monoclinic PtSeTe(001) [P2$_1$/m, No. 11] (thickness t = 13.6 Å) was studied in LDA (remark: doubtful), where its mean density of states in a window of roughly ±0.2 eV centred on E$_F$ equals 0.367 states/eV per atom.

Within PBEsol, the (110) surface of Rh4Co [I4/m] (12.5 Å film) is found to have a mean density of states in a window of roughly ±0.2 eV centred on E$_F$ of 1.571 states/eV per atom, a spin polarisation of the electronic states near the Fermi level of -10.30 % and a highest spin magnetic moment among all atomic sites of 1.725 μB.

hexagonal InCe$_2$(11$\bar{2}$0) [P6$_3$/mmc, No. 194] (thickness t = 10.7 Å) was studied in PBEsol, where its mean density of states in a window of roughly ±0.2 eV centred on E$_F$ equals 3.680 states/eV per atom, its spin polarisation of the electronic states near the Fermi level equals 50.81 % and its highest spin magnetic moment among all atomic sites equals 1.012 μB.

Within HSE06, tetragonal ordered Hf$_{0.6}$Zr$_{0.4}$C(110) [I4/mmm, No. 139] (thickness t = 9.3 Å) is found to have a mean density of states in a window of roughly ±0.2 eV centred on E$_F$ of 0.104 states/eV per atom.

trigonal Al$_2$MoZr$_3$N$_2$(11$\bar{2}$0) [P3m1, No. 156] (thickness t = 7.9 Å) was studied in BEEF-vdW, where its mean density of states in a window of roughly ±0.2 eV centred on E$_F$ equals 0.604 states/eV per atom.

Within r2SCAN, rhombohedral InNi$_2$La(11$\bar{2}$0) [R$\bar{3}$m, No. 166] (thickness t = 6.6 Å) is found to have a mean density of states in a window of roughly ±0.2 eV centred on E$_F$ of 0.688 states/eV per atom.

rhombohedral In$_2$Au$_4$Sb(10$\bar{1}$1) [R$\bar{3}$m, No. 166] (thickness t = 15.6 Å) was studied in WC, where its mean density of states in a window of roughly ±0.2 eV centred on E$_F$ equals 0.393 states/eV per atom.

monoclinic Mo$_2$La$_2$C$_3$(010) [C2/m, No. 12] (thickness t = 8.6 Å) was studied in vdW-DF-cx, where its mean density of states in a window of roughly ±0.2 eV centred on E$_F$ equals 0.509 states/eV per atom.